{"formula": "CH3CO adsorbate on Mo(321)", "xc": "rev-vdW-DF2", "shortest bond from adsorbate C to surface Mo [Å]": 2.11, "shortest bond from adsorbate O to surface Mo [Å]": 2.12, "C-H bond length within the adsorbate [Å]": 1.10, "C-C bond length within the adsorbate [Å]": 1.51, "C-O bond length within the adsorbate [Å]": 1.39}